Calculated properties

Cd3Zn3S2Te4 in P3m1, No. 156, strained +3.38% in shear between [1-100] and [0001]; PET-OMAD-S (machine-learned potential); lowest optical phonon at the zone centre (negative if imaginary) 20.41 cm⁻¹
In2GaN3 in P3m1, No. 156; r²SCAN; lowest optical phonon at the zone centre (negative if imaginary) 71.20 cm⁻¹
LaCuOSe in P4/nmm, No. 129; GGA-PBEsol; lowest optical phonon at the zone centre (negative if imaginary) 57.39 cm⁻¹
Cu4SnGeS6 in Cm, No. 8; PET-OMat-S (machine-learned potential); lowest optical phonon at the zone centre (negative if imaginary) 53.73 cm⁻¹